According to RPBE, Cu on the Al site at the coincidence interface between IrAl(110) and O-terminated α-quartz SiO2(0001) (solute coverage 1 atom per 1.27 nm², 10:6 coincidence cell, 0° rotation, SiO2 strained 1.4% and -0.6%) (remark: the same calculation in r2SCAN missed its lab check; an idealized interface, with no sites tried inside the SiO2; the partner has distorted; the conductor would break within itself first; the fracture surfaces are metastable; the bare oxygen-rich face may have a lower form) has a solute-induced change in the work of separation per solute atom in the Rice-Wang model, solute on the IrAl side after fracture (negative = embrittling) of -1.13 eV.
According to PBEsol, Mn/Al(111) (single adatom, 1.5% biaxial compression) (remark: not checked against measurements) has a minimum activation energy for surface diffusion by hopping of 0.038 eV.
At the rev-vdW-DF2 level, Si2Cl6 adsorbed on Si-terminated NiSi2(111) precovered with 7.8 Cl per nm² (1.15 nm² cell) (remark: this method missed its lab check on clean surfaces) shows an E_ads (negative if bound) of -0.35 eV and a change in adsorption energy relative to the clean surface (positive = weaker binding) of 0.15 eV.
According to PBEsol on r2SCAN+rVV10 geometries, wurtzite Al0.86B0.14N(0001) sandwiched between short-circuited N-terminated MoN(0001) electrodes (MoN of NiAs structure type constrained to the film's in-plane cell, ordered alloy 8 cationic layers thick with minority cations along zigzag chains, one domain, sharp interfaces) (remark: not checked against measurements; the electrode is strained by up to 6.4%; an electrode reconstructed; sensitive to spin) has an out-of-plane electric field in the film (negative when opposite to the polarization) of -7.9 MV/cm.
According to r2SCAN, a free-standing (001) slab, 0.59 nm thick, of tetragonal TaAs (I41md, tetragonal) (4 atomic layers thick, inequivalent surfaces, Ta-terminated top covered by an ordered oxygen overlayer at 8.4 atoms nm⁻², T = 300 K, current ∥ the less conductive in-plane ⟨100⟩ axis) (remark: not checked against measurements; for the clean film: magnetic here, unlike the bulk, perhaps spuriously) has a G_bal/G_bal,clean along the same crystal direction of 0.597.
At the r2SCAN-D4/SMD//B3LYP-D4 level, the hydrolysis of the Si-Si bond in Si(SiH3)(OH)2-SiH3 (a cluster model of silicon) in aqueous solution (in neat water with 4 additional explicit waters, direct route without adduct formation) (remark: this method missed its lab check; the change with temperature is unreliable) shows a log10(k_Eyring/s⁻¹) per bond at 80 °C in pure water of -0.4 and a log10(k_Eyring/s⁻¹) per bond at 160 °C in pure water of 0.1.
According to PBEsol ΔSCF on r2SCAN+rVV10 geometries, a surface Co atom (bonded to 2 H and 9 Co; 0.1 Å above the adsorbate-free surface's top heavy atom) beside the adsorbed product of the step H2 → H* + H* (H2 dissociates at a bond to H) on clean Co(0001) (adsorption density 1.19 nm⁻²) (remark: its calibration, in a metal, may not carry over; the product may have lower forms; about the mean of a spin-split line) has a BE(Co 2p3/2) relative to the Fermi edge with single-line experimental calibration of 778.17 eV.
According to r2SCAN molecular dynamics, the recoil ejection of H2O from the surface of rearranged form of bare monoclinic HfO2(001), then modified (added HCl: 11.4 per nm²) (recoil: 1.796 eV to whole H2O, direction: outward normal, surface attachment: 1 O-Hf bond, depth of group's O below highest atom: 2.31 Å, cell: 1.06 nm², temperature: 0 K, one trajectory) (remark: may be off, as the trajectory didn't conserve energy well) has a force on the H2O group directed back towards the surface at 11.8 fs of 0.61 eV/Å, a force on the H2O group directed back towards the surface at 25.3 fs of 0.83 eV/Å, a force on the H2O group directed back towards the surface at 40.3 fs of 0.79 eV/Å, a force on the H2O group directed back towards the surface at 59.8 fs of 0.53 eV/Å, a force on the H2O group directed back towards the surface at 85.3 fs of 0.32 eV/Å and a force on the H2O group directed back towards the surface at 119.8 fs of 0.12 eV/Å.
According to r2SCAN+rVV10, a C atom (bonded to 3 H and B; one of 3 alike) of intact adsorbed BMe3 on O-covered Ir(111) (0.25 ML, fcc sites, 2×2) (adsorption density 0.98 nm⁻²) has a distance from C to its nearest bonded H neighbour of 1.09 Å, a C-H bond length (max) of 1.10 Å, a length of the C–B bond of 1.61 Å and a height above the topmost non-hydrogen atom of the adsorbate-free surface of 2.0 Å.
At the r2SCAN level, H_i near the a-La2O3/a-HfO2 interface (5.2 Å from interface 1 in a-HfO2, bonded to 1 O for q = +1 and to 3 Hf for q = -1) (remark: one site in one model; one charge is only metastable; the H stays a proton, with its electrons on the stack's own atoms; the same calculation in HSE06 missed its lab check) shows an ε(+1/0) − E_VBM, a-La2O3 of 4.00 eV.
At the LDA on PBEsol geometries level, randomly placed N atoms on Si sites in TiSi (Pnma) (6.2 per 100 lattice sites, or 12% of the Si sites) (remark: many defects may have changed form on relaxing) shows a DOS at EF of 0.48 states/(eV atom).
At the G0W0@ωB97X-D3(BJ)//ωB97X-D3(BJ) level, gaseous IrCp(cod) (name: (1,5-cyclooctadiene)(cyclopentadienyl)iridium) (remark: not checked against measurements) shows an ionisation energy of occupied level 25, counted from the highest, degenerate levels grouped of 23.8 eV, an ionisation energy of occupied level 26, counted from the highest, degenerate levels grouped of 25.4 eV and an ionisation energy of occupied level 27, counted from the highest, degenerate levels grouped of 27.2 eV.
According to r2SCAN-D4//ωB97X-D3(BJ), the gas-phase protolysis SiHClF2 + HF → SiHF3 + HCl (remark: the same calculation in ωB97M-V missed its lab check on activation energies) has a Δ‡H at 298 K (singlet PES, referenced to separated reactants) of 81.9 kJ/mol.
According to r2SCAN+rVV10//rev-vdW-DF2, Rh(CH2CHCHCH2)Cp adsorbed on Rh(211) precovered with 1.7 (Cp) per nm² (surface cell area 1.78 nm²) (remark: the same calculation in rev-vdW-DF2 missed its lab check on clean surfaces; the search may have missed a lower arrangement of the layer; the slab's lower magnetic state isn't used) has a formation energy (against Rh(CH2CHCHCH2)Cp(g)) of -3.33 eV and a change in adsorption energy relative to the clean surface (positive = weaker binding) of 1.05 eV.
According to binary-encounter-Bethe (BEB) theory on G0W0 levels//ωB97X-D3(BJ), gaseous SiF3Br (name: bromotrifluorosilane) (remark: not checked against measurements) has an electron-impact TICS at 15 eV of 0.589 Å², an electron-impact TICS at 20 eV of 2.11 Å², an electron-impact TICS at 30 eV of 5.06 Å², an electron-impact TICS at 50 eV of 7.89 Å², an electron-impact TICS at 70 eV of 8.84 Å² and an electron-impact TICS at 100 eV of 9.03 Å².
At the HISS level, an O-vacancy–2F complex near the interface of a Si4O5N2 overlayer on Si(001) (located in Si, interface 2 at a distance of 0.6 Å) (remark: one site in one model; a nearby site is lower; a lower state of another sort isn't counted; the same calculation in HSE06 missed its lab check) shows an ε(+2/0) − E_VBM, Si of 0.00 eV.